First-principles data

[transition-state theory on r²SCAN+rVV10] alpha-cristobalite SiO₂(101) with 4.9 surface OCH₃ sites/nm², reaction Mo(CO)6 → Mo(CO)5* + CO, 1.63 nm² cell, gas at 10 Pa (remark: this method missed its lab check on sticking probabilities; a lower, reacted state exists): Arrhenius parameter E_a for the rate constant from the adsorbed state at 250 °C = 1.31 eV, base-10 logarithm of the Arrhenius A factor for reaction from the adsorbed precursor state in s⁻¹ at 250 °C = 12.8, log k (base 10, k in s⁻¹) for the surface reaction from the adsorbed state at 250 °C = 0.1, log10 k_r (reverse reaction, k_r in s⁻¹) at 250 °C = 9.5, log10 of the reaction probability at 250 °C = -12.9
[transition-state theory on rev-vdW-DF2//r²SCAN+rVV10] TiN (100), bare, reaction [C3H4F3S]* + Ru(EtCp)2 → EtCp* + [C3H4F3S]Ru(EtCp) (Ru(EtCp)2 = bis(ethylcyclopentadienyl)ruthenium) at a full inhibitor layer of CF3C2H4SH (bound by CF3C2H4SH → C3H4SF3* + ½ H2; 5.6 per nm²), less one molecule per cell,, 1.78 nm² cell, gas at 10 Pa (remark: not checked against measurements; from a constrained structure, not a true saddle; with estimated vibrations): Arrhenius parameter E_a for the rate constant from the adsorbed state at 250 °C = 6.43 eV, log k (base 10, k in s⁻¹) for the surface reaction from the adsorbed state at 250 °C = -48.5, log10 of the reaction probability at 250 °C = -61.9
[transition-state theory on r²SCAN+rVV10] Si₀.₅Ge₀.₅(100) with OH on each dimer's Si and H on its Ge, on alternate sides of the row, reaction O-[C3H9Si]* + Hf(NMe2)4 → O-Hf(NMe2)3* + [C3H9Si]NMe2 (Hf(NMe2)4 = tetrakis(dimethylamido)hafnium) at a full inhibitor layer of (dimethylamino)trimethylsilane (bound by SiMe3(NMe2) + H* → SiC3H9* + C2H7N; 3.3 per nm²), 1.22 nm² cell, gas at 10 Pa (remark: not checked against measurements; from a constrained structure, not a true saddle; one random arrangement of the alloy; with estimated vibrations): Arrhenius parameter E_a for the rate constant from the adsorbed state at 250 °C = 3.24 eV, base-10 logarithm of the Arrhenius A factor for reaction from the adsorbed precursor state in s⁻¹ at 250 °C = 8.8, log k (base 10, k in s⁻¹) for the surface reaction from the adsorbed state at 250 °C = -22.4, log10 of the reaction probability at 250 °C = -36.7
[transition-state theory on optB88-vdW//r²SCAN+rVV10] a-Si₃N₄ surface bearing 4.3 NH₂ groups and 4.3 NH groups per nm², reaction N-H* + Al(iBu)3 → N-Al(iBu)2* + isobutane (Al(iBu)3 = triisobutylaluminium), 2.33 nm² cell, gas at 10 Pa (remark: r2SCAN+rVV10 missed its lab check on sticking probabilities; a lower path may exist; its edge-sharing tetrahedra may be unusually reactive; one patch of a glass that a learned potential made; the slab has a lower form): Arrhenius parameter E_a for the rate constant from the adsorbed state at 250 °C = 1.14 eV, log k (base 10, k in s⁻¹) for the surface reaction from the adsorbed state at 250 °C = -0.3, log10 k_r (reverse reaction, k_r in s⁻¹) at 250 °C = -9.0, log10 of the reaction probability at 250 °C = -0.9
[transition-state theory on rev-vdW-DF2//r²SCAN+rVV10] Cl/Si(100)-(2×1) at one Cl per dimer atom, reaction SnCl4 → SnCl3* + Cl* (opening one of the surface's Si-Si bonds), 1.18 nm² cell, gas at 10 Pa (remark: this method missed its lab check on sticking probabilities; an approximate top, which may be no true saddle; its electronic state is in doubt; with estimated vibrations): Arrhenius parameter E_a for the rate constant from the adsorbed state at 250 °C = 1.77 eV, log k (base 10, k in s⁻¹) for the surface reaction from the adsorbed state at 250 °C = -4.3, log10 k_r (reverse reaction, k_r in s⁻¹) at 250 °C = 9.4, log10 of the gross forward rate per site in s⁻¹ at 250 °C, not corrected for the reverse reaction = -14.4
[transition-state theory on ωB97M-V//r²SCAN+rVV10] amorphous HfO₂ with an OH density of 6.7 per nm², holding the product of O-H* + MoO₂Br₂ → O-MoO₂Br* + HBr, reaction MoO2Br* + H2 → MoHO2* + HBr, 1.19 nm² cell, gas at 10 Pa (remark: not checked against measurements; one patch of a glass that a learned potential made): Arrhenius parameter E_a for the rate constant from the adsorbed state at 250 °C = 1.42 eV, log k (base 10, k in s⁻¹) for the surface reaction from the adsorbed state at 250 °C = -3.5, log10 k_r (reverse reaction, k_r in s⁻¹) at 250 °C = 11.6, log10 of the reaction probability at 250 °C = -16.0
[transition-state theory on r²SCAN+rVV10] amorphous MoO3 with 4.1 OH per nm² (a model of molybdenum's native oxide), carrying the product of O-H* + Mo(NMe2)4 → O-Mo(NMe2)3* + HNMe2, reaction Mo(NMe2)3* + H2 → MoH(NMe2)2* + HNMe2, 1.46 nm² cell, gas at 10 Pa (remark: not checked against measurements; a spin crossing wasn't calculated; includes a rearrangement of the surface; its electronic state is in doubt; one patch of a glass that a learned potential made; the precursor's own reaction is doubtful): Arrhenius parameter E_a for the rate constant from the adsorbed state at 250 °C = 0.97 eV, base-10 logarithm of the Arrhenius A factor for reaction from the adsorbed precursor state in s⁻¹ at 250 °C = 12.3, log k (base 10, k in s⁻¹) for the surface reaction from the adsorbed state at 250 °C = 3.0
[transition-state theory on r²SCAN+rVV10] bare Cu(111) slab, reaction [C6H6N]* + Si(NCO)4 → NCO* + [C6H6N]Si(NCO)3 at a full inhibitor layer of aniline (bound by aniline → C6H6N* + ½ H2; 5.4 per nm²), less one molecule per cell,, 1.48 nm² cell, gas at 10 Pa (remark: not checked against measurements; a higher saddle may lie on the way; a lower path may exist; an inhibitor lifts off the surface, over an unknown barrier; an unconfirmed saddle; its electronic state is in doubt; the true top may be higher; with estimated vibrations): Arrhenius parameter E_a for the rate constant from the adsorbed state at 250 °C = 1.38 eV, base-10 logarithm of the Arrhenius A factor for reaction from the adsorbed precursor state in s⁻¹ at 250 °C = 11.8, log k (base 10, k in s⁻¹) for the surface reaction from the adsorbed state at 250 °C = -1.5, log10 k_r (reverse reaction, k_r in s⁻¹) at 250 °C = -4.7, log10 of the reaction probability at 250 °C = -15.8
[transition-state theory on r²SCAN+rVV10] Al₂O₃ (amorphous, bare surface), reaction RuCp2 → Ru(C5H5)* + C5H5* (RuCp2 = bis(cyclopentadienyl)ruthenium), 1.11 nm² cell, gas at 10 Pa (remark: this method missed its lab check on sticking probabilities; a lower path may exist; includes a rearrangement of the surface; one patch of a glass that a learned potential made): Arrhenius parameter E_a for the rate constant from the adsorbed state at 250 °C = 2.57 eV, base-10 logarithm of the Arrhenius A factor for reaction from the adsorbed precursor state in s⁻¹ at 250 °C = 14.0, log k (base 10, k in s⁻¹) for the surface reaction from the adsorbed state at 250 °C = -10.8, log10 of the gross forward rate per site in s⁻¹ at 250 °C, not corrected for the reverse reaction = -13.4
[transition-state theory on rev-vdW-DF2//r²SCAN+rVV10] bare Ru(0001) slab, reaction Ru(tmm)(CO)3 → Ru(tmm)(CO)2* + CO* (Ru(tmm)(CO)3 = tricarbonyl(trimethylenemethane)ruthenium) at a full inhibitor layer of (dimethylamino)trimethylsilane (bound by SiMe3(NMe2) → SiC5H14N* + ½ H2; 1.9 per nm²), 1.57 nm² cell, gas at 10 Pa (remark: not checked against measurements; from a constrained structure, not a true saddle; the inhibitors move aside, over an unknown barrier; the inhibitors turn to a higher form, which may not be needed; the top may be a constrained point on the way into the layer; with estimated vibrations): Arrhenius parameter E_a for the rate constant from the adsorbed state at 250 °C = 1.35 eV, log k (base 10, k in s⁻¹) for the surface reaction from the adsorbed state at 250 °C = -0.9
[transition-state theory on optB88-vdW//r²SCAN+rVV10] bare W(110) slab, reaction MoF6 → MoF5* + F* at a full inhibitor layer of aniline (bound by aniline → C6H6N* + ½ H2; 2.7 per nm²), 1.48 nm² cell, gas at 10 Pa (remark: not checked against measurements; from a constrained structure, not a true saddle; with estimated vibrations): Arrhenius parameter E_a for the rate constant from the adsorbed state at 400 °C = 0.40 eV, log k (base 10, k in s⁻¹) for the surface reaction from the adsorbed state at 400 °C = 10.2, log10 k_r (reverse reaction, k_r in s⁻¹) at 400 °C = 9.8, log10 of the gross forward rate per site in s⁻¹ at 400 °C, not corrected for the reverse reaction = 4.1
[transition-state theory on r²SCAN+rVV10] hydroxylated wurtzite ZnO(0001), with 5.6 bridging OH per nm², reaction O-H* + Hf(NEtMe)4 → O-Hf(NEtMe)3* + HNEtMe (Hf(NEtMe)4 = tetrakis(ethylmethylamido)hafnium), 1.08 nm² cell, gas at 10 Pa (remark: this method missed its lab check on sticking probabilities; crowded by its periodic images; includes a rearrangement of the surface; other bonds change too; the polar slab has an unscreened field; with estimated vibrations): Arrhenius parameter E_a for the rate constant from the adsorbed state at 250 °C = 0.53 eV, base-10 logarithm of the Arrhenius A factor for reaction from the adsorbed precursor state in s⁻¹ at 250 °C = 14.3, log k (base 10, k in s⁻¹) for the surface reaction from the adsorbed state at 250 °C = 9.3
[transition-state theory on rev-vdW-DF2//r²SCAN+rVV10] bare Pnma-NiSi(010) (b < a, c), reaction Ru(EtCp)2 → Ru(EtCp)* + EtCp* (Ru(EtCp)2 = bis(ethylcyclopentadienyl)ruthenium) at a full inhibitor layer of (dimethylamino)trimethylsilane (bound by SiMe3(NMe2) → SiC5H14N* + ½ H2; 0.9 per nm²), 1.13 nm² cell, gas at 10 Pa (remark: not checked against measurements; from a constrained structure, not a true saddle; the slab has a lower form; with estimated vibrations): Arrhenius parameter E_a for the rate constant from the adsorbed state at 250 °C = 1.99 eV, log k (base 10, k in s⁻¹) for the surface reaction from the adsorbed state at 250 °C = -6.2, log10 k_r (reverse reaction, k_r in s⁻¹) at 250 °C = -8.0, log10 of the reaction probability at 250 °C = -14.9
[transition-state theory on HSE06-D3(BJ)//r²SCAN+rVV10] H/Ge(100)-(2×1) at one H per dimer atom, reaction Ge-H* + MoF6 → Ge-F* + MoHF5, 1.28 nm² cell, gas at 10 Pa (remark: r2SCAN+rVV10 missed its lab check on sticking probabilities; a higher saddle may lie on the way; an electron probably moves on adsorption; its electronic state is in doubt; the path was followed in a higher electronic state): Arrhenius parameter E_a for the rate constant from the adsorbed state at 250 °C = 1.01 eV, log k (base 10, k in s⁻¹) for the surface reaction from the adsorbed state at 250 °C = 1.3
[transition-state theory on rev-vdW-DF2//r²SCAN+rVV10] 0.50 ML O/Mo(110) in the (2×1) phase (3-fold hollow sites), reaction [C6H6N]* + MoO2Cl2 → Cl* + [C6H6N]MoO2Cl at a full inhibitor layer of aniline (bound by aniline → C6H6N* + ½ H2; 3.9 per nm²), 1.82 nm² cell, gas at 10 Pa (remark: not checked against measurements; from a constrained structure, not a true saddle; with estimated vibrations): Arrhenius parameter E_a for the rate constant from the adsorbed state at 400 °C = 1.55 eV, log k (base 10, k in s⁻¹) for the surface reaction from the adsorbed state at 400 °C = -0.6, log10 k_r (reverse reaction, k_r in s⁻¹) at 400 °C = 2.9, log10 of the reaction probability at 400 °C = -14.7
[transition-state theory on r²SCAN+rVV10] amorphous WO3 with 4.1 OH per nm² (a model of tungsten's native oxide), carrying the product of O-H* + RuCp2 → O-Ru(C5H5)* + CpH, reaction Ru(C5H5)* + H2 → RuH* + CpH, 1.46 nm² cell, gas at 10 Pa (remark: not checked against measurements; one patch of a glass that a learned potential made; the precursor's own reaction is doubtful; with estimated vibrations): Arrhenius parameter E_a for the rate constant from the adsorbed state at 250 °C = 1.10 eV, base-10 logarithm of the Arrhenius A factor for reaction from the adsorbed precursor state in s⁻¹ at 250 °C = 9.8, log k (base 10, k in s⁻¹) for the surface reaction from the adsorbed state at 250 °C = -0.8, log10 k_r (reverse reaction, k_r in s⁻¹) at 250 °C = 4.9, Arrhenius activation energy for desorption of the gaseous product at 250 °C = 3.32 eV, log10 of the prefactor of desorption of the gaseous product in s⁻¹ at 250 °C = 18.2
[transition-state theory on r²SCAN+rVV10] pristine W-terminated WC(0001) surface, reaction HfCp(NMe2)3 → C11H22HfN3* + H* (by C-H scission; HfCp(NMe2)3 = (cyclopentadienyl)tris(dimethylamido)hafnium), 0.88 nm² cell, gas at 10 Pa (remark: this method missed its lab check on sticking probabilities; crowded by its periodic images): Arrhenius parameter E_a for the rate constant from the adsorbed state at 250 °C = 0.45 eV, base-10 logarithm of the Arrhenius A factor for reaction from the adsorbed precursor state in s⁻¹ at 250 °C = 13.0, log k (base 10, k in s⁻¹) for the surface reaction from the adsorbed state at 250 °C = 8.7, log10 k_r (reverse reaction, k_r in s⁻¹) at 250 °C = -6.2, log10 of the reaction probability at 250 °C = 0.0
[transition-state theory on r²SCAN+rVV10] bare TaN(100) (cubic, distorted), reaction [C5H14NSi]* + HfCl4 → Cl* + [C5H14NSi]HfCl3* at a full inhibitor layer of (dimethylamino)trimethylsilane (bound by SiMe3(NMe2) → SiC5H14N* + ½ H2; 1.9 per nm²), 1.54 nm² cell, gas at 10 Pa (remark: not checked against measurements; an upper limit; from a constrained structure, not a true saddle; its electronic state is in doubt; other bonds change too; the ideal slab's distortion is peculiar to this cell; the true top may be higher; with estimated vibrations): Arrhenius parameter E_a for the rate constant from the adsorbed state at 250 °C = 4.40 eV, base-10 logarithm of the Arrhenius A factor for reaction from the adsorbed precursor state in s⁻¹ at 250 °C = 13.1, log k (base 10, k in s⁻¹) for the surface reaction from the adsorbed state at 250 °C = -29.3, log10 of the reaction probability at 250 °C = -21.6
[transition-state theory on optB88-vdW//r²SCAN+rVV10] hydroxylated rutile SnO2(110), with 4.7 terminal OH and 4.7 bridging OH per nm², reaction O-H* + HfCl4 → O-HfCl3* + HCl, 1.29 nm² cell, gas at 10 Pa (remark: r2SCAN+rVV10 missed its lab check on sticking probabilities; sensitive to the slab's thickness): Arrhenius parameter E_a for the rate constant from the adsorbed state at 250 °C = 0.71 eV, log k (base 10, k in s⁻¹) for the surface reaction from the adsorbed state at 250 °C = 5.1, log10 k_r (reverse reaction, k_r in s⁻¹) at 250 °C = 9.8, log10 of the reaction probability at 250 °C = 0.0
[transition-state theory on HSE06-D3(BJ)//r²SCAN+rVV10] a-Si₂N₂O (NH₂: 1.7 nm⁻², OH: 3.4 nm⁻², NH: 3.4 nm⁻²), reaction O-H* + MoCl5 → O-MoCl4* + HCl, 1.18 nm² cell, gas at 10 Pa (remark: r2SCAN+rVV10 missed its lab check on sticking probabilities; includes a surface proton's move; its edge-sharing tetrahedra may be unusually reactive; one patch of a glass that a learned potential made; the products lie above the transition state; the saddle may be that of another motion; the slab has a lower form): Arrhenius parameter E_a for the rate constant from the adsorbed state at 250 °C = 0.55 eV, log k (base 10, k in s⁻¹) for the surface reaction from the adsorbed state at 250 °C = 8.9
[transition-state theory on r²SCAN+rVV10] clean C54-TiSi₂(001) surface, reaction MoO2Cl2 → MoOCl2* + O* at a full inhibitor layer of ethanol (bound by EtOH → C2H5O* + H*; 5.1 per nm²), 1.57 nm² cell, gas at 10 Pa (remark: not checked against measurements; from a constrained structure, not a true saddle; the inhibitors move aside, over an unknown barrier; the slab has a lower form; the top may be a constrained point on the way into the layer; with estimated vibrations): Arrhenius parameter E_a for the rate constant from the adsorbed state at 400 °C = 0.25 eV, base-10 logarithm of the Arrhenius A factor for reaction from the adsorbed precursor state in s⁻¹ at 400 °C = 10.8, log k (base 10, k in s⁻¹) for the surface reaction from the adsorbed state at 400 °C = 8.9, log10 k_r (reverse reaction, k_r in s⁻¹) at 400 °C = -1.5, log10 of the gross forward rate per site in s⁻¹ at 400 °C, not corrected for the reverse reaction = -0.3
[transition-state theory on r²SCAN+rVV10] hexagonal La₂O₃(0001) surface with a hydroxyl density of 10.0 OH/nm², reaction Ru(tmm)(CO)3 → RuC7H6O3* (in which the surface's O-H bond parts; Ru(tmm)(CO)3 = tricarbonyl(trimethylenemethane)ruthenium) at a full inhibitor layer of aniline (bound by aniline + OH* → C6H6N* + H2O; 3.3 per nm²), 1.20 nm² cell, gas at 10 Pa (remark: not checked against measurements; the inhibitors move aside, over an unknown barrier; the slab has a lower form; the surface has many forms, and lower ones may exist; with estimated vibrations): Arrhenius parameter E_a for the rate constant from the adsorbed state at 250 °C = 1.80 eV, base-10 logarithm of the Arrhenius A factor for reaction from the adsorbed precursor state in s⁻¹ at 250 °C = 12.3, log k (base 10, k in s⁻¹) for the surface reaction from the adsorbed state at 250 °C = -5.0, log10 of the reaction probability at 250 °C = -16.9
[transition-state theory on r²SCAN+rVV10] bare Pt(111) slab, reaction C6H9* + H2 → hexyne + H* at a full inhibitor layer of 3-hexyne (bound by hexyne → C6H9* + ½ H2; 3.0 per nm²), 1.67 nm² cell, gas at 10 Pa (remark: this method missed its lab check on layers' densities and losses): Arrhenius parameter E_a for the rate constant from the adsorbed state at 250 °C = 0.55 eV, base-10 logarithm of the Arrhenius A factor for reaction from the adsorbed precursor state in s⁻¹ at 250 °C = 10.4, log k (base 10, k in s⁻¹) for the surface reaction from the adsorbed state at 250 °C = 5.1, log10 k_r (reverse reaction, k_r in s⁻¹) at 250 °C = 1.1, Arrhenius activation energy for desorption of the gaseous product at 250 °C = 2.36 eV, log10 of the prefactor of desorption of the gaseous product in s⁻¹ at 250 °C = 20.4